At the r2SCAN ΔSCF level, an O atom (bonded to 2 Si at 1.61 to 1.66 Å with an angle of 134°; 2.6 Å from the defect's centre; 3.7 Å into the amorphous SiO2 from the electrode's outer plane) at an O vacancy (3.9 Å into the amorphous SiO2 from the electrode's outer plane) in a stack of amorphous SiO2 film with TiN(001) top and bottom electrodes and 1.7 × 10¹⁴ cm⁻² of extra oxygen (remark: atoms' shifts narrowly missed their lab check; one small model of the interface; the shift's zero is unsure by a few tenths of an eV) shows a core-level O 1s binding-energy shift (relative to the mean line 3 to 5.5 Å from the metal in the amorphous SiO2 without the defect) of -0.11 eV.
According to HISS, P on N's site in wurtzite AlN [P63mc] (net spin 0 μB at charge +2 and 1 μB at charge +1, in a metastable form at charge +2) (remark: this method missed its lab check) has a transition level above valence band (+2/+1) of 0.95 eV and a transition level below conduction band (+2/+1) of 5.67 eV.
According to LAK on r2SCAN geometries, an O atom (bonded to 2 In, 1 Ga and 1 Zn; 3.99 Å from the defect) at interstitial H (charge -1; as H on metal; nearest metals In at 1.8 Å, Ga at 1.9 Å, Ga at 2.7 Å, Ga at 3.2 Å and In at 3.2 Å) in amorphous InGaZnO_x (In/Ga/Zn molar ratio 2/1/1) (remark: such values missed their lab check; a learned potential made the glass; the structure isn't a minimum in HSE06; usually not the lowest form at this charge; includes a lasting rearrangement of the glass) has a quadrupole coupling C_Q of ¹⁷O of 2.59 MHz.
At the detailed balance with unit sticking on r2SCAN+rVV10//rev-vdW-DF2 level, PH3 adsorbed on Al/Cu-terminated η2-CuAl(001) (axes b < c < a) (remark: the same calculation in rev-vdW-DF2 missed its lab check on binding energies) shows a log10 of the desorption rate constant in s⁻¹ (200 °C) of 8.0, a log10 of the desorption rate constant in s⁻¹ (300 °C) of 9.1 and a log10 of the desorption rate constant in s⁻¹ (400 °C) of 9.9.
At the r2SCAN+rVV10 level, a polar Pca2_1 ZrO2(001) slab between the (110) faces of two tungsten electrodes shorted together (8 cation planes thick, bcc W strained to fit the film, abrupt single-domain model, polarization counted from cubic fluorite, with 1/2 O removed for each outermost cation at its top interface, polarized toward the top interface, at the interface that the polarization points toward) (remark: not checked against measurements; the film reconstructed here) shows a distance from the film's outermost cations to the electrode's first plane of 2.49 Å, a buckling of the electrode's first plane of 0.28 Å, a Bader charge of the nearer half of the electrode of -2.88 e/nm², a mean Bader charge of the film's outermost O of -1.27 e and a greatest height of the film's O beyond its outermost cations of 0.39 Å.
At the RPBE on r2SCAN geometries level, vacancy-mediated migration of Ta in Al2Au [Fm-3m, cubic] (on the Al sublattice, in a pair with one Al vacancy) (remark: not checked against measurements) shows a solute-vacancy binding energy (positive if they attract) of 0.50 eV.
At the RPBE on r2SCAN geometries level, Ga_i in amorphous W39Si23N38 (optimized from starting points in the largest free-volume pockets, avg. over sites) (remark: not checked against measurements; a learned potential made the glass; the glass settled further at some sites) shows a solution energy (against bulk Ga) of 0.20 eV.
At the PBEsol level, CdTe [F-43m, cubic] (under (110)[1-10] shear, all other stress components relaxed) (remark: past the first instability in r2SCAN) shows a true shear stress (at 49% shear strain) of 2.46 GPa, a true shear stress (at 52.5% shear strain) of 2.54 GPa, a true shear stress (at 56% shear strain) of 2.62 GPa, a true shear stress (at 59.5% shear strain) of 2.58 GPa and a true shear stress (at 63% shear strain) of 2.22 GPa.
According to r2SCAN+rVV10 with HSE06 band edges, Sn replacing Se (Sn_{Se}) in rock salt PbSe [Fm-3m, cubic] (best-case growth conditions for incorporation, μ_Sn = 0 eV and μ_Se = -1.33 eV with the elemental standard states as zero) (remark: a lower state may be missing; not checked against measurements) has a formation energy with Fermi level at valence band top (charge -1) of 2.04 eV, a formation energy with Fermi level at valence band top (charge -2) of 2.35 eV and a formation energy with Fermi level in mid gap of 1.63 eV.
At the r2SCAN level, Ag3Sn [Pmmn, orthorhombic] (D0a, b < c < a, (001)[010] shear, other stress components relaxed) shows a strain normal to the plane (at 1.4% shear strain) of 0.0 %, a strain normal to the plane (at 3.5% shear strain) of 0.0 %, a strain normal to the plane (at 7% shear strain) of -0.2 %, a strain normal to the plane (at 8.8% shear strain) of -0.3 %, a strain normal to the plane (at 10.5% shear strain) of -0.5 % and a strain normal to the plane (at 12.2% shear strain) of -0.7 %.
At the rev-vdW-DF2 level, Si2Cl6 adsorbed on Ni-terminated δ-Ni2Si(100) (axes b < a < c) precovered with 13.4 Si per nm² (1.05 nm² cell) shows a net Bader charge on the adsorbate of -0.07 e, a work function change on adsorption of -0.11 eV and a highest harmonic wavenumber of the adsorbate of 583 cm-1.
According to harmonic transition-state theory on RPBE//rev-vdW-DF2, the surface reaction W(CH3)6_ad → W(CH2)(CH3)5_ad + H_ad on Si-terminated WSi2(112) (tetragonal phase) in the presence of 4.8 coadsorbed I per nm² (supercell area of 1.24 nm²) (remark: the surface itself rearranges; the layer rearranges into a higher form than its reference, and a lower one may exist; a lower path, on which other bonds change too, may exist; only an estimate, as no saddle converged; may be too fast, as any rise to the separated fragments isn't counted; the reactant is unbound in this method, so this means little) has a log10 of the forward rate constant in s⁻¹ (200 °C) of -28.8, a log10 of the forward rate constant in s⁻¹ (300 °C) of -21.7 and a log10 of the forward rate constant in s⁻¹ (400 °C) of -16.7.
According to r2SCAN-D4//ωB97X-D3(BJ), the gas-phase dissociative electron attachment e⁻ + InCl(NMe3) → In(NMe3)⁻ (as loosely held pieces) + Cl (remark: not checked against measurements; another form is lower in this method) has a thermochemical threshold energy at 0 K of 4.44 eV.
At the r2SCAN level, Ni3Sn4 [C2/m, monoclinic] (Ni3Sn4-type structure, axes b < c < a, β = 105°, in shear on (010) along [001], other stresses relaxed) shows a strain normal to the plane (at 21% shear strain) of 2.5 %, a strain normal to the plane (at 22.8% shear strain) of 2.9 % and a strain normal to the plane (at 24.5% shear strain) of 3.3 %.
According to RPBE, a lone Ag ad-atom on Au(100) (remark: the same calculation in r2SCAN+rVV10 missed its lab check on barriers) has a hopping diffusion barrier in the easiest direction of 0.448 eV and a barrier for exchange with a surface atom of 0.305 eV.
According to HSE06, the complex formed by Au on a lattice site and H at an interstitial site (Au_{Si}–H_{i}) in Si (most favourable atomic arrangement for each defect charge) has a change in formation energy at a hydrostatic volume change of -1.5% (charge +1, Fermi level at the valence band top) of 61 meV, a change in formation energy at a hydrostatic volume change of +1.5% (charge +1, Fermi level at the valence band top) of -62 meV, a change in formation energy at -2% biaxial strain in the (001) plane in the most favourable orientation (charge +1, Fermi level at the valence band top) of 10 meV, a change in formation energy at +2% biaxial strain in the (001) plane in the most favourable orientation (charge +1, Fermi level at the valence band top) of -202 meV, a change in formation energy at -1% strain under uniaxial stress along [110] in the most favourable orientation (charge +1, Fermi level at the valence band top) of 28 meV and a change in formation energy at +1% strain under uniaxial stress along [110] in the most favourable orientation (charge +1, Fermi level at the valence band top) of -84 meV.
According to transition-state theory on r2SCAN+rVV10 with RPBE's prefactor, a lone Nb ad-atom on Ni(100) (remark: this method missed its lab check on barriers) has a rate per path of hopping in the easiest direction (25 °C) of 0.0043 s⁻¹, a rate per path of hopping in the easiest direction (100 °C) of 4.1 s⁻¹, a rate per path of hopping in the easiest direction (250 °C) of 10000 s⁻¹ and a rate per path of hopping in the easiest direction (400 °C) of 790000 s⁻¹.
According to r2SCAN on r2SCAN+rVV10 geometries, a C atom (bonded to 2 H, C and Si) of intact adsorbed Si(nPr)Cl3 on bare W(110) (coverage 0.88 per nm²) (remark: at best metastable, as a reacted form is lower) has a Bader charge of C (ground state) of -0.78 e, a Bader charge of C (with the core hole, counting its charge) of -1.45 e and an adsorbate's gain of Bader electrons with the core hole (which overstates the charge transfer) of 0.44.
According to LAK on r2SCAN geometries, an In atom (bonded to 6 O; 3.72 Å from the defect) at interstitial H (charge -1; as H on metal; nearest metals Zn at 1.6 Å, Zn at 2.4 Å, In at 2.7 Å, In at 3.3 Å and In at 3.4 Å) in indium zinc oxide (amorphous, 2 In per 1 Zn) (remark: such values missed their lab check, which had only other elements; a learned potential made the glass; usually not the lowest form at this charge) has a quadrupole coupling C_Q of ¹¹⁵In of -164 MHz.
At the r2SCAN level, Ir replacing In (Ir_{In}) in InP (most favourable atomic arrangement for each defect charge) (remark: the spin is unsure) shows a lowest principal value of the elastic dipole (positive if it expands the crystal) (charge 0) of -10.0 eV, a middle principal value of the elastic dipole (positive if it expands the crystal) (charge 0) of -5.3 eV and a highest principal value of the elastic dipole (positive if it expands the crystal) (charge 0) of -5.3 eV.
At the PBE0-D3(BJ)/SMD//B3LYP-D4 level, the HF-assisted H2O2 oxidation of the Si-Si bond of the Si model cluster Si(SiH3)2F-SiH3 in aqueous solution (3 extra explicit H2O, preassociated etchant at 1 mol/L, multistep oxidation) (remark: this method missed its lab check) shows a Gibbs energy of the reactant complex relative to the separated reactants (25 °C) of 27.0 kJ/mol, a Gibbs energy of the first transition state relative to the separated reactants (Si-O forms and H transfer, 25 °C) of 51.4 kJ/mol, a Gibbs energy of the intermediate relative to the separated reactants (adduct, 25 °C) of 51.1 kJ/mol, a Gibbs energy of the second transition state relative to the separated reactants (Si-O forms, Si-Si breaks, O-O breaks and 3 H transfers, 25 °C) of 83.0 kJ/mol and a Gibbs energy of the product complex relative to the separated reactants (25 °C) of -470.4 kJ/mol.
According to PBEsol on HSE06 geometries, F on O's site next to P on Si's site in ZrSiO4 [I41/amd] (charge -1, spin 1/2, about C1 symmetry, nucleus: O with 1 P at 1.65 Å and 2 Zr at 2.18 to 2.24 Å, 4.21 Å from the atom with the most spin) (remark: this charge is never the stable one) has an isotropic ¹⁷O hyperfine coupling a of -28.0 MHz, an axial ¹⁷O hyperfine coupling b (A∥ = a + 2b) of -1.68 MHz, a quadrupole coupling eQVzz/h of ¹⁷O of -4.44 MHz and a net spin on the atom (in its Voronoi cell) of 0.015 electrons.
According to r2SCAN+rVV10, the reaction S-S + H2 → S-H + H-S of one molecule with one S-S bond in glassy GeS2 (at one 2.06 Å bond picked for a low transition state, for a low product and as typical, with the attacked S bonded to 1 S and 1 Ge, and the leaving S to 1 S and 1 Ge at an angle of 101° to the bond, in the product) (remark: a learned potential made the glass) has a distance from the attacked S to the leaving S of 3.60 Å, a distance from the attacked S to the molecule's attacking H of 1.35 Å, a distance from the molecule's attacking H to the transferred H of 2.71 Å and a distance from the leaving S to the transferred H of 1.35 Å.
According to r2SCAN, an O atom (bonded to 2 In and 2 Zn; 2.92 Å from the defect) at an O vacancy holding one H (charge +1; as H on metal; the missing O was bonded to 1 In and 3 Zn; nearest metals Zn at 1.7 Å, In at 1.9 Å, Zn at 2.2 Å, Zn at 2.7 Å and In at 3.3 Å) in amorphous In-Zn oxide (In:Zn = 1:2) (remark: such values missed their lab check; a learned potential made the glass) has a quadrupole coupling C_Q of ¹⁷O of 1.67 MHz and a field-gradient asymmetry η of 0.35.